the reaction MoBr3* → MoBr2* + Br* on Mo(111); harmonic transition-state theory on RPBE//rev-vdW-DF2 (remark: the saddle is mainly another motion than the bond's breaking); log10 of the rate constant of the forward reaction in s⁻¹ at 200 °C: 11.9; log10 of the rate constant of the forward reaction in s⁻¹ at 300 °C: 11.9; log10 of the rate constant of the forward reaction in s⁻¹ at 400 °C: 12.0; log10 of the backward rate constant in site⁻¹ s⁻¹ at 300 °C and unit coverages: 7.8
β-Si3N4(0001) terminated with 6.0 NH2/nm² and 6.0 NH/nm², etch step (*N)2SiF2 + FNO(g) → (*N)SiF3 + *N(NO) (FNO breaking the Si-N back bond; once the site has reacted with 1 HF; the site also has a dative bond to *NH2), A = 1.50 nm² per surface cell; r2SCAN+rVV10 (remark: this method missed its lab check on barriers; a lower path may exist); activation energy E_a, referenced to the adsorbed state: 0.46 eV; transition-state energy relative to the separated reactants: -0.02 eV; E_b,rev: 0.81 eV; highest overall barrier between any state and a later state on the energy profile: 0.46 eV
[MoO2(C4H5O6)(OH)(H2O)](aq), distorted octahedral, singlet, ligand bound by 1 alcohol OH and 1 carboxyl O, protonated at alcohol O, carboxyl O and coordinated alcohol O; ligand, in any protonation state: L-tartrate; B3LYP-D4/C-PCM with no outer waters; Mo–O(carboxyl) distance: 2.035 Å; bond length from Mo to the ligand's alcohol OH: 2.352 Å; Mo–O bond length for the oxo ligand: 1.700 Å; Mo–O(hydroxide) bond distance: 1.898 Å; Mo–OH₂ distance: 2.350 Å
polar orthorhombic (Pca2_1) ZrO2, La on 6.25% of cation sites, Ce on 3.12% of cation sites, compensating O vacancies on 1.56% of O sites, cell relaxed to zero stress, single Zr29La2CeO63 SQS, all units switched together via the tetragonal structure; HSE06 on r2SCAN+rVV10 geometries; computed bandgap (at the transition state): 4.05 eV
Rh2Si (001) surface (#62), outer planes as cut: Rh/Si/Rh/Rh at depths of 0.0/0.3/0.9/1.7 Å, axes: 5.5 × 3.9 × 7.4 Å; optB88-vdW//rev-vdW-DF2 (remark: not checked against measurements); E_vac − E_F: 4.98 eV
perovskite CaTiO3 with 1 Ca replaced by La and 1 O by N in a supercell of 8 formula units, most favorable arrangement found, cell and ions relaxed, space group P1, referred to pseudo-cubic axes a ≤ b ≤ c; PBEsol on r2SCAN+rVV10 geometries (remark: this method missed its lab check); optical dielectric constant along the a axis: 6.33; ε_∞ along b: 6.33; ε_∞ along c: 6.69
the aqueous cleavage of the Ge-H bond of GeH(GeH3)(OH)-H (a cluster model of germanium) by OH⁻, 3 further explicit waters, etchant at 1 mol/L, associative path; ωB97M-V/C-PCM//B3LYP-D4 (remark: this method missed its lab check; ωB97M-V's barriers for Ge and SiGe are far above those from measured etch rates); largest free energy barrier at 25 °C measured from the reactants or any preceding minimum: 100.4 kJ mol⁻¹; lg(k/s⁻¹) per bond from Eyring theory at 25 °C and c(etchant) = 1 mol/L: -4.8
O2 interstitial in amorphous In-Zn oxide with a cation ratio of In:Zn = 1:3, located by a void, where at net charge 0 it sits as triplet molecular O2, one O free of metal bonds and the other forming a 2.27 Å Zn–O bond, electron chemical potential at the CBM, gaseous O2 as reference state; HSE06 (relaxed in HSE06) (remark: a learned potential made the glass; not checked against measurements, and a related check on crystals missed; without dispersion; one site in one model); ΔE_f (charge 0): 1.42 eV; ΔE_f (charge -1): 0.50 eV
H2 on the rutile SnO2(110) facet, hydroxylated with 4.7 terminal and 4.7 bridging OH per nm², non-dissociative adsorption, θ = 0.78 nm⁻²; ωB97M-V//r2SCAN+rVV10 (remark: not checked against measurements; depends on the slab's thickness); energy of adsorption, negative when adsorption is favorable: -0.08 eV
ZrO2 with the tetragonal P42/nmc structure, lattice-matched to the polar phase's (111) plane under -3% biaxial strain, in its own preferred orientation by energy; r2SCAN+rVV10 (remark: the tetragonal cell is distorted, and is tetragonal only on average); crystallographic density: 5.864 g/cm3; effective polar vibrational mode frequency: 314 1/cm
aqueous equilibrium C10H13N2O8³⁻ ⇌ C10H12N2O8⁴⁻ + H⁺, ligand, in any protonation state: ethylenediaminetetraacetate; ωB97M-V/C-PCM//B3LYP-D4 with no outer waters and a literature proton hydration energy (remark: the same calculation in ωB97M-V/SMD missed its lab check); −log K_a at 25 °C: 17.2
gas-phase dissociative electron attachment e⁻ + HfCp2H → HfCp2 + H⁻; ωB97M-V//ωB97X-D3(BJ) (remark: not checked against measurements; a ground state's spin is unsure); thermochemical onset at 0 K: 2.69 eV